DFT results

AgInGa$_{4}$Te$_{8}$(001) surface (space group C2, no. 5), half a layer of Te termination above Ga, Te and Te, from the bulk band edges
functional: DFT-HSE06
electron affinity (EA): 4.1 eV

Ba3MgGeN4 (space group Pnna), (001) surface, ending in 3 Ba over 2 N, from the bulk band edges
functional: DFT-r2SCAN
electron affinity (EA): 0.2 eV

N-Nb2O5 (space group C2/m), (30-1) surface, ending in O over NbO2, from the bulk band edges
functional: DFT-r2SCAN
electron affinity (EA): 4.9 eV
expt.: Nb2O5 (phase not stated): electron affinity 4.25 eV (from conduction band minimum versus vacuum)

BaB$_{2}$O$_{4}$(10$\bar{1}$7) surface (space group R$\bar{3}$c, no. 167), O termination above O (out of BO), B, BaO$_{2}$, B (out of BO) and 2 O, from the bulk band edges
functional: DFT-r2SCAN
electron affinity (EA): 1.7 eV

orthorhombic MgSiN2 (space group Pna21), (100) surface, ending in N over MgSi, N and N, from the bulk band edges
functional: DFT-r2SCAN
electron affinity (EA): 0.9 eV

BaSrAuAs(111) surface (space group F$\bar{4}$3m, no. 216), half a layer of Au termination above Sr, from the bulk band edges
functional: DFT-HSE06
electron affinity (EA): 2.5 eV

Sr4AlRuO8 (space group Cmmm), (010) surface, ending in 2 O over 2 Sr, from the bulk band edges
functional: DFT-HSE06
electron affinity (EA): 2.0 eV

Be$_{2}$GeSiN$_{4}$(110) surface (space group I$\bar{4}$, no. 82), BeGeN$_{2}$ termination above BeSiN$_{2}$, from the bulk band edges
functional: DFT-r2SCAN
electron affinity (EA): 2.7 eV

CdZnS$_{2}$(010) surface (space group Cm, no. 8), CdZnS$_{2}$ termination above CdZnS$_{2}$, from the bulk band edges
functional: DFT-r2SCAN
electron affinity (EA): 4.3 eV

andalusite (Al$_{2}$SiO$_{5}$), (110) slab, 2 O termination above half a layer of Al$_{2}$Si$_{2}$O$_{2}$ and O, from the bulk band edges
functional: DFT-HSE06
electron affinity (EA): 3.6 eV

Ba5V5O14 (space group P-3m1), (01-11) surface, ending in Ba over Ba and O, from the bulk band edges
functional: DFT-r2SCAN
electron affinity (EA): 1.8 eV

BaMgMnF7 (space group P21/c), (12-1) surface, ending in 4 F over F, from the bulk band edges
functional: r2SCAN+U
electron affinity (EA): 5.5 eV